First-principles data

formula	system	method	remark	result
Ta(NMe2)5 adsorbed on bare TiN(100)	coverage 0.86 × 10¹⁴ cm⁻², molecular state	r2SCAN+rVV10	-	surface preparation energy (distortion to the adsorption geometry) 0.98 eV; adsorbate preparation energy 4.74 eV; interaction energy of the deformed adsorbate and surface -7.62 eV; nonlocal dispersion component of E_ads -1.52 eV
octafluorocyclobutane adsorbed on Ir(111), with a quarter layer of O in fcc hollows (2×2)	coverage 0.98 × 10¹⁴ cm⁻², molecular state	r2SCAN+rVV10	-	surface preparation energy (distortion to the adsorption geometry) 0.00 eV; adsorbate preparation energy 0.02 eV; interaction energy of the deformed adsorbate and surface -0.52 eV; nonlocal dispersion component of E_ads -0.40 eV
CHF₃ on hydroxylated bixbyite Y₂O₃(111) with 3.1 bridging OH per nm²	coverage 0.52 × 10¹⁴ cm⁻², molecular state	r2SCAN+rVV10	-	surface preparation energy (distortion to the adsorption geometry) 0.04 eV; adsorbate preparation energy 0.02 eV; interaction energy of the deformed adsorbate and surface -0.65 eV; nonlocal dispersion component of E_ads -0.17 eV; zero-point vibrational energy difference upon adsorption 0.02 eV; maximum adsorbate vibrational wavenumber (harmonic approximation) 3117 1/cm
dicobalt hexacarbonyl tert-butylacetylene adsorbed on bare AlN(10-10)	coverage 0.59 × 10¹⁴ cm⁻², molecular state	r2SCAN+rVV10	at best metastable, as a reacted form is lower in r2SCAN+rVV10	surface preparation energy (distortion to the adsorption geometry) 2.80 eV; adsorbate preparation energy 3.53 eV; interaction energy of the deformed adsorbate and surface -11.85 eV; nonlocal dispersion component of E_ads -1.01 eV
NF₃ on amorphous Al₂O₃ with 7.2 OH/nm²	coverage 0.90 × 10¹⁴ cm⁻², molecular state	r2SCAN+rVV10	one small patch, and a learned potential made the glass; the surface is metastable, as it has a lower form	surface preparation energy (distortion to the adsorption geometry) 0.04 eV; adsorbate preparation energy 0.01 eV; interaction energy of the deformed adsorbate and surface -0.45 eV; nonlocal dispersion component of E_ads -0.19 eV; zero-point vibrational energy difference upon adsorption 0.04 eV; maximum adsorbate vibrational wavenumber (harmonic approximation) 1072 1/cm
H₂O adsorbed on Br-terminated Si(100)-(2×1) with one Br per dimer atom	coverage 0.85 × 10¹⁴ cm⁻², molecular state	r2SCAN+rVV10	-	surface preparation energy (distortion to the adsorption geometry) 0.11 eV; adsorbate preparation energy 0.01 eV; interaction energy of the deformed adsorbate and surface -0.43 eV; nonlocal dispersion component of E_ads -0.17 eV; zero-point vibrational energy difference upon adsorption 0.06 eV; maximum adsorbate vibrational wavenumber (harmonic approximation) 3707 1/cm
BuNH2 adsorbed on bare Cu(111)	coverage 1.14 × 10¹⁴ cm⁻², molecular state	r2SCAN+rVV10	-	surface preparation energy (distortion to the adsorption geometry) 0.08 eV; adsorbate preparation energy 0.05 eV; interaction energy of the deformed adsorbate and surface -1.36 eV; nonlocal dispersion component of E_ads -0.45 eV
SiF4 adsorbed on dried amorphous SiO2, with strained, exposed Si and 1.4 free OH per nm²	coverage 0.69 per nm², intact	r2SCAN+rVV10	one small patch, and a learned potential made the glass; the surface is metastable, as it has a lower form; at best metastable, as a reacted form is lower in r2SCAN+rVV10	surface preparation energy (distortion to the adsorption geometry) 0.01 eV; adsorbate preparation energy 0.03 eV; interaction energy of the deformed adsorbate and surface -0.59 eV; nonlocal dispersion component of E_ads -0.26 eV; zero-point vibrational energy difference upon adsorption 0.02 eV; maximum adsorbate vibrational wavenumber (harmonic approximation) 1024 1/cm
SiMe3(NHSiMe3) adsorbed on bare Ru(0001)	coverage 0.99 × 10¹⁴ cm⁻², molecular state	r2SCAN+rVV10	at best metastable, as a reacted form is lower in r2SCAN+rVV10	surface preparation energy (distortion to the adsorption geometry) 0.05 eV; adsorbate preparation energy 0.18 eV; interaction energy of the deformed adsorbate and surface -1.26 eV; nonlocal dispersion component of E_ads -0.79 eV
CO precursor or reactant on an unpassivated α-MoO₃(010) surface	coverage 0.77 × 10¹⁴ cm⁻², molecular state	r2SCAN+rVV10	electrons probably enter the slab's conduction band, so it's sensitive to the cell and method; at best metastable, as a reacted form is lower in r2SCAN+rVV10; a bond of the surface opens	surface preparation energy (distortion to the adsorption geometry) 4.70 eV; adsorbate preparation energy 0.01 eV; interaction energy of the deformed adsorbate and surface -4.94 eV; nonlocal dispersion component of E_ads -0.10 eV; zero-point vibrational energy difference upon adsorption 0.14 eV; maximum adsorbate vibrational wavenumber (harmonic approximation) 2405 1/cm
AlEt3 adsorbed on 4H-SiC(0001), with one OH on each top Si atom	coverage 1.02 × 10¹⁴ cm⁻², molecular state	r2SCAN+rVV10	an idealized termination	surface preparation energy (distortion to the adsorption geometry) 0.32 eV; adsorbate preparation energy 0.57 eV; interaction energy of the deformed adsorbate and surface -1.81 eV; nonlocal dispersion component of E_ads -0.56 eV
WCl5 adsorbed on hydroxylated wurtzite ZnO(10-10), with 3.0 terminal OH, 3.0 bridging OH and 3.0 H2O per nm²	coverage 0.75 per nm², intact	r2SCAN+rVV10	a bond of the surface opens	surface preparation energy (distortion to the adsorption geometry) 3.53 eV; adsorbate preparation energy 1.76 eV; interaction energy of the deformed adsorbate and surface -8.34 eV; nonlocal dispersion component of E_ads -0.58 eV; zero-point vibrational energy difference upon adsorption 0.02 eV; maximum adsorbate vibrational wavenumber (harmonic approximation) 391 1/cm
NH₃ on the hydroxylated (001) facet of anatase-phase TiO₂ carrying 4.7 terminal OH groups per nm²	coverage 0.78 × 10¹⁴ cm⁻², molecular state	r2SCAN+rVV10	the real surface's reconstruction is left out; at best metastable, as a reacted form is lower in r2SCAN+rVV10	surface preparation energy (distortion to the adsorption geometry) 0.43 eV; adsorbate preparation energy 0.01 eV; interaction energy of the deformed adsorbate and surface -1.31 eV; nonlocal dispersion component of E_ads -0.15 eV; zero-point vibrational energy difference upon adsorption 0.12 eV; maximum adsorbate vibrational wavenumber (harmonic approximation) 3570 1/cm
atomic H adsorbed on Ge(100)-(2×1), with one Cl on each dimer atom	coverage 0.78 per nm²	r2SCAN+rVV10	distant slab atoms move, so it may depend on the cell's size; a bond of the surface opens	surface preparation energy (distortion to the adsorption geometry) 2.07 eV; interaction energy of the deformed adsorbate and surface -3.53 eV; nonlocal dispersion component of E_ads -0.06 eV; zero-point vibrational energy difference upon adsorption 0.21 eV; maximum adsorbate vibrational wavenumber (harmonic approximation) 2089 1/cm
(benzene)(1,3-cyclohexadiene)ruthenium adsorbed on amorphous Si3N4 with 4.3 NH2 and 4.3 NH per nm²	coverage 0.86 × 10¹⁴ cm⁻², molecular state	r2SCAN+rVV10	one small patch, and a learned potential made the glass; the surface is metastable, as it has a lower form	surface preparation energy (distortion to the adsorption geometry) 0.02 eV; adsorbate preparation energy 0.04 eV; interaction energy of the deformed adsorbate and surface -0.94 eV; nonlocal dispersion component of E_ads -0.57 eV
SiF₄ on O-precovered Mo(110) (half monolayer, threefold hollows, 2×1 periodicity)	coverage 0.89 × 10¹⁴ cm⁻², molecular state	r2SCAN+rVV10	partly dissociated, with a bond stretched by over 18%; at best metastable, as a reacted form is lower in r2SCAN+rVV10	surface preparation energy (distortion to the adsorption geometry) 0.33 eV; adsorbate preparation energy 3.42 eV; interaction energy of the deformed adsorbate and surface -4.19 eV; nonlocal dispersion component of E_ads -0.32 eV; zero-point vibrational energy difference upon adsorption 0.01 eV; maximum adsorbate vibrational wavenumber (harmonic approximation) 1001 1/cm
SiHCl₃ adsorption complex on clean Rh(111)	coverage 1.01 × 10¹⁴ cm⁻², molecular state	r2SCAN+rVV10	at best metastable, as a reacted form is lower in r2SCAN+rVV10	surface preparation energy (distortion to the adsorption geometry) 0.04 eV; adsorbate preparation energy 0.00 eV; interaction energy of the deformed adsorbate and surface -0.80 eV; nonlocal dispersion component of E_ads -0.53 eV; zero-point vibrational energy difference upon adsorption 0.00 eV; maximum adsorbate vibrational wavenumber (harmonic approximation) 2297 1/cm
iPrOH adsorbed on bare β-Ga2O3(010)	coverage 0.73 × 10¹⁴ cm⁻², molecular state	r2SCAN+rVV10	the surface is metastable, as it has a lower form	surface preparation energy (distortion to the adsorption geometry) 0.37 eV; adsorbate preparation energy 0.20 eV; interaction energy of the deformed adsorbate and surface -2.69 eV; nonlocal dispersion component of E_ads -0.32 eV
Sn(NMe2)4 adsorbed on fluorinated monoclinic HfO2(001), with 7.6 bridging F per nm²	coverage 0.95 × 10¹⁴ cm⁻², molecular state	r2SCAN+rVV10	one of several forms of this termination; the surface is metastable, as it has a lower form	surface preparation energy (distortion to the adsorption geometry) 1.21 eV; adsorbate preparation energy 1.69 eV; interaction energy of the deformed adsorbate and surface -5.98 eV; nonlocal dispersion component of E_ads -1.13 eV
Mo(CO)6 adsorbed on Si0.5Ge0.5(100)-(2×1), with one Cl on each dimer atom	coverage 0.82 per nm², intact	r2SCAN+rVV10	one random arrangement of the alloy	surface preparation energy (distortion to the adsorption geometry) 0.15 eV; adsorbate preparation energy 0.00 eV; interaction energy of the deformed adsorbate and surface -0.61 eV; nonlocal dispersion component of E_ads -0.49 eV
Sn(NMe2)4 adsorbed on bare cubic TaN(100), distorted	coverage 0.65 × 10¹⁴ cm⁻², molecular state	r2SCAN+rVV10	the thin slab distorts; the surface is metastable, as it has a lower form; at best metastable, as a reacted form is lower in r2SCAN+rVV10	surface preparation energy (distortion to the adsorption geometry) 0.48 eV; adsorbate preparation energy 1.58 eV; interaction energy of the deformed adsorbate and surface -5.64 eV; nonlocal dispersion component of E_ads -1.21 eV
NH₃/m-ZrO₂(-111) (clean surface)	coverage 0.75 × 10¹⁴ cm⁻², molecular state	r2SCAN+rVV10	-	surface preparation energy (distortion to the adsorption geometry) 0.18 eV; adsorbate preparation energy 0.01 eV; interaction energy of the deformed adsorbate and surface -1.51 eV; nonlocal dispersion component of E_ads -0.15 eV; zero-point vibrational energy difference upon adsorption 0.12 eV; maximum adsorbate vibrational wavenumber (harmonic approximation) 3582 1/cm
AlCl₃ on the bare (010) surface of orthorhombic NiSi (Pnma, b the shortest lattice parameter)	coverage 0.89 × 10¹⁴ cm⁻², molecular state	r2SCAN+rVV10	the thin slab distorts; the surface is metastable, as it has a lower form	surface preparation energy (distortion to the adsorption geometry) 0.20 eV; adsorbate preparation energy 1.76 eV; interaction energy of the deformed adsorbate and surface -4.21 eV; nonlocal dispersion component of E_ads -0.42 eV; zero-point vibrational energy difference upon adsorption 0.02 eV; maximum adsorbate vibrational wavenumber (harmonic approximation) 545 1/cm
MoCl₅ on substrate-free graphene	coverage 0.77 × 10¹⁴ cm⁻², molecular state	r2SCAN+rVV10	-	surface preparation energy (distortion to the adsorption geometry) 0.00 eV; adsorbate preparation energy 0.08 eV; interaction energy of the deformed adsorbate and surface -0.80 eV; nonlocal dispersion component of E_ads -0.36 eV; zero-point vibrational energy difference upon adsorption 0.01 eV; maximum adsorbate vibrational wavenumber (harmonic approximation) 453 1/cm